Calculations on Se-site Sb (Sb(Se)) (next to 2 Ba, 1 Ca and 3 Sr) in monoclinic barium strontium calcium selenide (BaSr2CaSe4) (space group P2/m) (1 out of 16) with PBEsol yield a net spin moment of the cell of 1 μB and a largest spin moment on one atom of 0.451 μB.
With SOGGA, we obtain for Na-site Hg (Hg(Na)) in tetragonal potassium sodium vanadium oxide (KNa2VO4) (space group I-42m) (1 out of 8) a net spin moment of the cell of 1.001 μB and a largest spin moment on one atom of 0.304 μB.
Calculations on P substituting for O (4-fold site) in fergusonite LuNbO4 (space group C2/c) (12.5% P) with PBEsol yield a net spin moment of the cell of 1 μB and a largest spin moment on one atom of 0.402 μB.
With PBEsol, we obtain for Zn-site Rh (Rh(Zn)) in zinc telluride (ZnTe) (1 out of 16) (remark: doubtful: the moment doesn't fit the electron count, so bands are partly filled on this k-mesh) a net spin moment of the cell of 2.808 μB and a largest spin moment on one atom of 1.213 μB.
Calculations on Bi-site Sn (Sn(Bi)) in monoclinic potassium scandium bismuth telluride (K2ScBiTe4) (space group P2/m) (1 out of 4) with mBEEF (remark: doubtful) yield a net spin moment of the cell of 0.995 μB.
With LDA, we obtain for S substituting for Br in Tl5F3Br2 (space group C2/m) (25% S) (remark: doubtful) a net spin moment of the cell of 0.356 μB and a largest spin moment on one atom of 0.071 μB.
Calculations on O-site N (N(O)) in rhombohedral strontium scandium chromium oxide (Sr3ScCrO6) (space group R-3c) (1 out of 24) with r2SCAN (remark: not the ground state) yield a net spin moment of the cell of 11 μB and a largest spin moment on one atom of 2.496 μB.
Calculations on Ag-site Mg (Mg(Ag)) in orthorhombic AgC2N3 (space group Pnma) (1 out of 8) with optB88-vdW (remark: doubtful) yield a net spin moment of the cell of 0.000 μB and a largest spin moment on one atom of 0.000 μB.
Calculations on Nb-site Na (Na(Nb)) in cubic intermetallic NbCo2 (space group Fd-3m) (1 out of 8) with r2SCAN (remark: doubtful) yield a net spin moment of the cell of 26.34 μB.
Calculations on Sn-site Sb (Sb(Sn)) in cubic magnesium hafnium tin oxide (Mg4HfSnO8) (space group F-43m) (1 out of 4) with MS-PBEl yield a net spin moment of the cell of 0.926 μB and a largest spin moment on one atom of 0.153 μB.
With HSE06, we obtain for Ge substituting for Ga (site 2 of 8) in Ga8P5As3 (space group P3m1) (1 in 24) (remark: doubtful) a net spin moment of the cell of 0.500 μB and a largest spin moment on one atom of 0.059 μB.
With TM, we obtain for Cu-site Ag (Ag(Cu)) in monoclinic HCuOF (space group P21/c) (1 out of 8) (remark: doubtful: the moment doesn't fit the electron count, so bands are partly filled on this k-mesh) a net spin moment of the cell of 1.016 μB and a largest spin moment on one atom of 0.671 μB.